compound & case & theory & remark & result \\
\hline
SnSSe (Se-Sn-S from the bottom) on SnSe2 bilayer as its top layer slides from the AbC AcB into the AbC BaC stacking & anion positions in capital letters, lowest plane first, strained to remove the lattice mismatch & DFT-LDA & not checked against measurements & lattice constant 3.732 Å; change in electrostatic potential difference across the slab (vacuum above minus vacuum below) -54.7 mV; switchable vertical polarization in 2D (half the absolute difference in areal dipole density between the two states) 0.242 pC/m; interlayer sliding barrier, starting from the AbC AcB stacking 33.77 meV per unit cell; sliding energy barrier per unit area, starting from AbC AcB stacking 2.799 meV Å⁻²; interlayer sliding barrier, starting from the AbC BaC stacking 23.78 meV per unit cell \\
MoSSe bilayer sliding from AbA BcB to AbA CaC stacking, lower layer Se-Mo-S and upper layer S-Mo-Se from the bottom & +4% equibiaxial strain, bottom-up stacking notation, uppercase anions & optB86b-vdW & not checked against measurements & cell parameter a (kept at the isolated-layer value, including the applied strain) 3.354 Å; change in electrostatic potential difference across the slab (vacuum above minus vacuum below) 163.0 mV; switchable vertical polarization in 2D (half the absolute difference in areal dipole density between the two states) 0.722 pC/m; C11 (2D, monolayer) 94.4 N/m; C12 (2D, monolayer) 22.3 N/m \\
bilayer of PtSSe (S-Pt-Se from the bottom) sliding from AbC AbC to AbC BcA stacking & sites labeled bottom to top, uppercase for anions and lowercase for cations & DFT-LDA & not checked against measurements & lattice parameter fixed to that of the isolated monolayer 3.596 Å; change in electrostatic potential difference across the slab (vacuum above minus vacuum below) 123.0 mV; switchable vertical polarization in 2D (half the absolute difference in areal dipole density between the two states) 0.544 pC/m; sliding barrier out of AbC AbC stacking 105.52 meV per unit cell; area-normalized sliding barrier from AbC AbC stacking 9.421 meV Å⁻²; interlayer slip barrier from AbC BcA stacking 5.21 meV per unit cell \\
a 6-layer stack of MoS2 in AbA CaC AbA CaC AbA BcB stacking & sites lettered from the bottom, anions in capitals & rev-vdW-DF2 & not checked against measurements & lattice parameter fixed to that of the isolated monolayer 3.163 Å; potential step (top vacuum minus bottom vacuum) -63.4 mV; out-of-plane 2D polarisation (positive upwards) -0.561 pC/m \\
bilayer of α-In2Se3-type Al2Se3 (fourfold side down) sliding from AbBcA BcCaB to AbBcA CaAbC stacking & sites labeled bottom to top, uppercase for anions and lowercase for cations & optB86b-vdW & not checked against measurements & lattice parameter fixed to that of the isolated monolayer 3.761 Å \\
parallel bilayer of GaSe-type AlS on PtS2 sliding from AbC AbbA to AbC BccB stacking & anion positions in capital letters, lowest plane first, strained to remove the lattice mismatch & rev-vdW-DF2 & not checked against measurements & lattice constant 3.556 Å; change in electrostatic potential difference across the slab (vacuum above minus vacuum below) -135.5 mV; switchable vertical polarization in 2D (half the absolute difference in areal dipole density between the two states) 0.600 pC/m; peak interlayer shear stress (out of AbC AbbA stacking) 416 MPa \\
an α-In2Se3-type monolayer of GaInS2Se (S-Ga-Se-In-S from the bottom) & relaxed from a polar start, fourfold metal below and sixfold above & r2SCAN+rVV10 & another form is lower than the polar one & lattice constant 3.792 Å \\
a bilayer of GaSe-type GaInS2 (S-Ga-In-S from the bottom) on GaSe-type GaInS2 (S-In-Ga-S from the bottom) sliding from AbbA BccB to AbbA CaaC stacking & sites lettered from the bottom, anions in capitals & optB86b-vdW & not checked against measurements & lattice parameter fixed to that of the isolated monolayer 3.724 Å; change in electrostatic potential difference across the slab (vacuum above minus vacuum below) 12.8 mV; switchable vertical polarization in 2D (half the absolute difference in areal dipole density between the two states) 0.057 pC/m; maximum shear stress along the interlayer sliding path 338 MPa; C11 (2D, monolayer) 70.1 N/m; C12 (2D, monolayer) 18.3 N/m \\
bilayer of GaSe-type Ga2SeTe (Se-Ga-Ga-Te from the bottom) on ZrSe2 sliding from AbC AbbA to AbC BccB stacking & anion positions in capital letters, lowest plane first, strained to remove the lattice mismatch & r2SCAN+rVV10 & not checked against measurements & lattice constant 3.854 Å; isotropic in-plane strain imposed on the ZrSe2 layer 1.65 %; biaxial strain of the GaSe-type Ga2SeTe (Se-Ga-Ga-Te from the bottom) layer -1.54 %; magnitude of the electrostatic potential step across a lone GaSe-type Ga2SeTe layer on this lattice 0.336 V; change in electrostatic potential difference across the slab (vacuum above minus vacuum below) -21.2 mV; switchable vertical polarization in 2D (half the absolute difference in areal dipole density between the two states) 0.094 pC/m \\
SnSSe (Se-Sn-S from the bottom) on HfSe2 bilayer as its top layer slides from the AbC AcB into the AbC BaC stacking & anion positions in capital letters, lowest plane first, strained to remove the lattice mismatch & r2SCAN+rVV10 & not checked against measurements & lattice constant 3.742 Å; isotropic in-plane strain imposed on the HfSe2 layer -0.16 %; biaxial strain of the SnSSe (Se-Sn-S from the bottom) layer 0.16 %; size of the electrostatic potential jump across an isolated SnSSe layer strained to this lattice 0.302 V; change in electrostatic potential difference across the slab (vacuum above minus vacuum below) -86.1 mV; switchable vertical polarization in 2D (half the absolute difference in areal dipole density between the two states) 0.381 pC/m \\
a bilayer of BiTeBr (Te-Bi-Br from the bottom) sliding from AbC AcB to AbC BaC stacking & sites lettered from the bottom, anions in capitals & DFT-LDA & not checked against measurements & lattice parameter fixed to that of the isolated monolayer 4.211 Å; change in electrostatic potential difference across the slab (vacuum above minus vacuum below) -19.8 mV; switchable vertical polarization in 2D (half the absolute difference in areal dipole density between the two states) 0.088 pC/m; interlayer sliding barrier, starting from the AbC BaC stacking 26.41 meV per unit cell; sliding energy barrier per unit area, starting from AbC BaC stacking 1.720 meV Å⁻²; interlayer sliding barrier, starting from the AbC AcB stacking 18.59 meV per unit cell \\
PtSSe(S-Pt-Se)/HfS2 on sliding AbC AbC → AbC BcA, PtSSe on top and its atoms listed from the bottom & anion positions in capital letters, lowest plane first, strained to remove the lattice mismatch & optB86b-vdW & not checked against measurements & lattice constant 3.619 Å; change in electrostatic potential difference across the slab (vacuum above minus vacuum below) 107.2 mV; switchable vertical polarization in 2D (half the absolute difference in areal dipole density between the two states) 0.475 pC/m \\
an antiparallel bilayer of MgCl2 on SnS2 sliding from AbC AcB to AbC BaC stacking & sites lettered from the bottom, anions in capitals, strained to a common lattice & rev-vdW-DF2 & not checked against measurements & lattice constant 3.660 Å; change in electrostatic potential difference across the slab (vacuum above minus vacuum below) 5.7 mV; switchable vertical polarization in 2D (half the absolute difference in areal dipole density between the two states) 0.025 pC/m; peak interlayer shear stress out of AbC AcB stacking 231 MPa \\
bilayer of HfSSe (Se-Hf-S from the bottom) on GaSe sliding from AbbA BcA to AbbA CaB stacking & anion positions in capital letters, lowest plane first, strained to remove the lattice mismatch & DFT-LDA & not checked against measurements & lattice constant 3.663 Å; change in electrostatic potential difference across the slab (vacuum above minus vacuum below) 138.4 mV; switchable vertical polarization in 2D (half the absolute difference in areal dipole density between the two states) 0.613 pC/m; interlayer sliding barrier from the AbbA BcA stacking 24.17 meV per unit cell; sliding barrier per area (out of AbbA BcA stacking) 2.080 meV/Å²; barrier for layer sliding away from the AbbA CaB registry 6.10 meV per unit cell \\
a bilayer of GaSe-type Ga2SeTe (Te-Ga-Ga-Se from the bottom) on SnSe2 sliding from AbC AbbA to AbC BccB stacking & sites lettered from the bottom, anions in capitals, strained to a common lattice & rev-vdW-DF2 & not checked against measurements & lattice constant 3.892 Å \\
0°-aligned GaSe bilayer with one layer shifting laterally from AbbA BccB to AbbA CaaC registry & P = 4 GPa along the layer normal, ABC notation starting at the bottom, uppercase for anion sites & DFT-LDA & not checked against measurements & lattice parameter fixed to that of the isolated monolayer 3.706 Å; change in electrostatic potential difference across the slab (vacuum above minus vacuum below) 121.4 mV; switchable vertical polarization in 2D (half the absolute difference in areal dipole density between the two states) 0.538 pC/m; barrier height along the sliding path 52.00 meV per unit cell; area-normalised energy barrier to interlayer sliding 4.371 meV Å⁻²; maximum shear stress along the interlayer sliding path 1022 MPa \\
a bilayer of SnSSe (S-Sn-Se from the bottom) on GaSe sliding from AbbA BcA to AbbA CaB stacking & sites lettered from the bottom, anions in capitals, strained to a common lattice & DFT-LDA & not checked against measurements & lattice constant 3.702 Å; change in electrostatic potential difference across the slab (vacuum above minus vacuum below) 125.8 mV; switchable vertical polarization in 2D (half the absolute difference in areal dipole density between the two states) 0.557 pC/m; interlayer sliding barrier from the AbbA BcA stacking 25.12 meV per unit cell; sliding barrier per area (out of AbbA BcA stacking) 2.117 meV/Å²; barrier for layer sliding away from the AbbA CaB registry 11.97 meV per unit cell \\
ZrSSe(Se-Zr-S)/PtSe2 on sliding AbC AbC → AbC BcA, ZrSSe on top and its atoms listed from the bottom & anion positions in capital letters, lowest plane first, strained to remove the lattice mismatch & rev-vdW-DF2 & not checked against measurements & lattice constant 3.713 Å; change in electrostatic potential difference across the slab (vacuum above minus vacuum below) 0.1 mV; switchable vertical polarization in 2D (half the absolute difference in areal dipole density between the two states) 0.000 pC/m \\
parallel bilayer of CdI2-type ZnCl2 on PtS2 sliding from AbC AbC to AbC BcA stacking & anion positions in capital letters, lowest plane first, strained to remove the lattice mismatch & r2SCAN+rVV10 & not checked against measurements & lattice constant 3.527 Å; isotropic in-plane strain imposed on the PtS2 layer -0.01 %; biaxial strain of the CdI2-type ZnCl2 layer 0.02 %; change in electrostatic potential difference across the slab (vacuum above minus vacuum below) -58.2 mV; switchable vertical polarization in 2D (half the absolute difference in areal dipole density between the two states) 0.258 pC/m; interlayer binding energy (in AbC BcA stacking) 14.84 meV/Å² \\
5-layer stack of H-MoTe2 in AbA BcB AbA CaC AbA stacking & sites labeled bottom to top, uppercase for anions and lowercase for cations & optB86b-vdW & not checked against measurements & lattice parameter fixed to that of the isolated monolayer 3.518 Å; potential step (top vacuum minus bottom vacuum) 0.5 mV; out-of-plane 2D polarisation (positive upwards) 0.004 pC/m \\
a bilayer of PtSSe (Se-Pt-S from the bottom) on PtS2 sliding from AbC AbC to AbC BcA stacking & sites lettered from the bottom, anions in capitals, strained to a common lattice & r2SCAN+rVV10 & not checked against measurements & lattice constant 3.565 Å; isotropic in-plane strain imposed on the PtS2 layer 1.06 %; biaxial strain of the PtSSe (Se-Pt-S from the bottom) layer -1.16 %; size of the electrostatic potential jump across an isolated PtSSe layer strained to this lattice 0.736 V; change in electrostatic potential difference across the slab (vacuum above minus vacuum below) -48.6 mV; switchable vertical polarization in 2D (half the absolute difference in areal dipole density between the two states) 0.215 pC/m \\
In2S3 bilayer (α-In2Se3 type) with the upper layer fourfold side up on the lower layer fourfold side down, sliding from AbBcA BaCcB to AbBcA CbAaC & P = 1 GPa along the layer normal, ABC notation starting at the bottom, uppercase for anion sites & rev-vdW-DF2 & not checked against measurements; a layer's own planes slip at some shifts, so it may keep its form only by symmetry & lattice parameter fixed to that of the isolated monolayer 3.891 Å; change in electrostatic potential difference across the slab (vacuum above minus vacuum below) -31.1 mV; switchable vertical polarization in 2D (half the absolute difference in areal dipole density between the two states) 0.138 pC/m; maximum shear stress along the interlayer sliding path 601 MPa \\
parallel-stacked heterobilayer of CdCl2 on GaSe sliding from the AbbA BcA to the AbbA CaB configuration & anion positions in capital letters, lowest plane first, strained to remove the lattice mismatch & DFT-LDA & not checked against measurements & lattice constant 3.719 Å; change in electrostatic potential difference across the slab (vacuum above minus vacuum below) 9.5 mV; switchable vertical polarization in 2D (half the absolute difference in areal dipole density between the two states) 0.042 pC/m; barrier for layer sliding away from the AbbA CaB registry 12.52 meV per unit cell; sliding barrier per area (out of AbbA CaB stacking) 1.045 meV/Å²; interlayer sliding barrier from the AbbA BcA stacking 11.89 meV per unit cell \\
bilayer of GaSe-type GaInS2 (S-Ga-In-S from the bottom) on PtSe2 sliding from AbC AccA to AbC BaaB stacking & anion positions in capital letters, lowest plane first, strained to remove the lattice mismatch & rev-vdW-DF2 & not checked against measurements & lattice constant 3.723 Å; change in electrostatic potential difference across the slab (vacuum above minus vacuum below) -97.4 mV; switchable vertical polarization in 2D (half the absolute difference in areal dipole density between the two states) 0.431 pC/m \\
GaSe-type In2SSe bilayer (upper layer Se-In-In-S, lower layer S-In-In-Se, from the bottom) sliding from AbbA BccB to AbbA CaaC stacking & sites labeled bottom to top, uppercase for anions and lowercase for cations & optB86b-vdW & not checked against measurements & lattice parameter fixed to that of the isolated monolayer 3.945 Å; change in electrostatic potential difference across the slab (vacuum above minus vacuum below) 30.6 mV; switchable vertical polarization in 2D (half the absolute difference in areal dipole density between the two states) 0.135 pC/m; C11 (2D, monolayer) 56.0 N/m; C12 (2D, monolayer) 15.7 N/m \\